DFT results

vdW-DF3-opt2 run on Al4Cu2Ti (R3m, #160) finished: electronic density of states near the Fermi level (within about 0.4 eV) = 0.510 states/eV per atom
DFT (PBEsol) run on Cr3Ir (Pm-3n), Bi substituting for Ir, 1 in 8 finished: electronic density of states near the Fermi level (within about 0.4 eV) = 1.274 states/eV per atom
r2SCAN+D3(BJ) run on GeLa8S3Te4 (R-3m, #166), neutral missing lanthanum atom (v_La) (next to 3 S and 3 Te), 32-atom simulation cell finished: electronic density of states near the Fermi level (within about 0.4 eV) = 0.426 states/eV per atom
r2SCAN+D3(BJ) run on Hf2Se8VZr (P2/m, #10), niobium atom occupying a hafnium lattice site (Nb_Hf) (site 1 of 2), 1/4 substitution finished: electronic density of states near the Fermi level (within about 0.4 eV) = 0.208 states/eV per atom, spin polarization near the Fermi level = 72.31 %, total spin moment ms of the cell = 3.003 μ_B, maximum local spin moment = 1.741 μ_B